Simulation summary

A disordered solid solution of Mn₀.₁₂₅Sn₀.₈₇₅S (Pnma) was studied in HSE06, where its calculated E_g equals 1.3 eV.
Within r2SCAN, a (0 1 1)-oriented surface of dirubidium peroxide (Immm) (terminated by Rb over O, from the bulk band edges) (remark: The ionisation energy lies outside the usual range, so it may be wrong) is found to have a valence band maximum below the vacuum level of 1.7 eV.
Within r2SCAN, platinous sulfide (P4₂/m) is found to have a closest Pt–S contact distance of 2.32 Å.
Within r2SCAN, a (1 3 0)-oriented surface of BaZrSiO₅ (C2/c) (terminated by 2 O over O, from the bulk band edges) is found to have a valence band maximum below the vacuum level of 6.4 eV.